Computed values

Within r²SCAN+D3(BJ), Hᵢ⁰ in La3 Mo1 O6 (R3̄, #148) (40-atom cell) (remark: not the ground state) is found to have a total magnetization of the cell of 11 Bohr magnetons and a largest local spin magnetic moment μ_spin of 2.013 Bohr magnetons.
Within PBEsol, Co4 Ni1 Pd1 (P6̄m2, #187) is found to have a lowest optical-branch frequency at the BZ center (negative for an imaginary mode) of 75.64 cm^-1.
V_Fe⁰ in Co1 Fe2 Ge1 (P4/mmm, #123) (32-atom cell, from the pure elements) was studied in r²SCAN (remark: doubtful), where its formation enthalpy equals 1.03 eV.
the Ca2 Ni1(010) surface (Pnma, #62) (9.9 Å film) was studied in OFR2, where its average DOS within approximately ±0.2 eV of the Fermi level equals 0.884 states/eV per atom.
Within r²SCAN, Br substituting for Te in Cu2HgSnTe4 (I-42m) (1 in 16) is found to have a substitutional energy of 0.00 eV.
Within PBEsol, the Al1 Mg2 Pt1(0001) surface (P6₃/mmc, #194) (12.9 Å film) is found to have a surface energy of 0.94 J m⁻².
Sb_P (site 2 of 2) in Ba1 Co1 O7 P2 (P1̄, #2) (1 in 8) was studied in HSE06 (remark: doubtful: two programs disagree under PBEsol), where its calculated energy gap between occupied and unoccupied states equals 4.343 eV.
Within r²SCAN, Sr6Hg4Sn3Ge (C2) is found to have an average DOS within approximately ±0.4 eV of the Fermi level of 0.491 states/eV per atom.
Within PBEsol, the Hf1 Ir2 Mg1(110) surface (Fm3̄m, #225) (6.7 Å film) (remark: doubtful) is found to have an average DOS within approximately ±0.2 eV of the Fermi level of 0.545 states/eV per atom.
Cd1 Cs1 F5 Rb2 (Immm, #71) was studied in r²SCAN, where its V/N equals 21.0 A^3/atom.
Within r²SCAN, Pb substituting for Ga (11-fold site) in Ti2RhGa3 (P63/mmc) (1 in 18) is found to have an average DOS within approximately ±0.4 eV of the Fermi level of 0.557 states/eV per atom.
Within PET-OMat-S (machine-learned potential), V_Sr⁰ in Bi2 Sr1 Zn1 (I4/mmm, #139) (32-atom cell, from the pure elements) (remark: doubtful: it relaxed to a cell whose proportions differ from the given one's by over 8%) is found to have a formation enthalpy of 2.44 eV.
TaNiSi (P-62m) was studied in r²SCAN, where its V/N equals 13.3 A^3/atom.
V_In⁰ in ordered In₀.₂₅Al₀.₇₅As₀.₇₅Sb₀.₂₅ (Pm, #6) (32-atom cell) was studied in r²SCAN+D3(BJ), where its calculated max. energy gap near E_F equals 0.962 eV and its calculated energy gap between occupied and unoccupied states equals 0.000 eV.
Te_Se (site 3 of 5) in Mo3 Nb1 S3 Se5 (Cm, #8) (1 in 10) was studied in r²SCAN+D3(BJ)+SOC, where its average DOS within approximately ±0.4 eV of the Fermi level equals 0.324 states/eV per atom.
Sc6As5Te (C2/m) was studied in r²SCAN, where its lattice constant a equals 6.794 Å, its lattice parameter b equals 11.76 Å and its c-axis length equals 6.789 Å.
LaRhPF (P4/nmm) was studied in SevenNet-l3i5 (machine-learned potential), where its elastic constant C11 equals 127.4 GPa, its elastic constant C12 equals 137.8 GPa, its elastic constant C13 equals 84.80 GPa, its elastic constant C33 equals 148.5 GPa and its elastic constant C44 equals 27.85 GPa.
Within PBEsol, the Au2 Mg1 Mn1(110) surface (Fm3̄m, #225) (4.5 Å film) is found to have a surface energy of 1.12 J m⁻².
Within HSE06, the Ca1 F6 Mn1(100) surface (C2/m, #12) (7.8 Å film) is found to have an ionisation energy of 10.81 eV.
The (110) surface of BaGeAs2 (I-42d) (7.9 Å film) was studied in LDA, where its calculated lowest direct band-gap energy E_dir equals 0.995 eV.
As_S (site 2 of 4) in ordered Hf₀.₅Ti₀.₅SSe (P3m1, #156) (1 in 12) was studied in PET-OMat-S+D3(BJ) (machine-learned potential), where its substitutional energy equals 2.63 eV.
Within HSE06, V_S⁰ (next to 1 Ca, 2 Pb and 3 Sr) in Ca1 Pb1 S4 Sr2 (P2/m, #10) (32-atom cell) is found to have a mean outward relaxation of the nearest neighbours around the defect of -0.013 Å and a maximum host-atom displacement Δr_max of 0.288 Å.
A (100)-oriented slab of Au8 Pd2 Y1 (about 7 Å thick (on the ordered crystal's own axes), with Cu for the outermost Au) was studied in MVS (remark: doubtful), where its work function Φ equals 4.45 eV.
the Al5 Co1(101̄0) surface (P3̄m1, #164) (12.1 Å film) was studied in PBEsol, where its work function Φ equals 4.07 eV.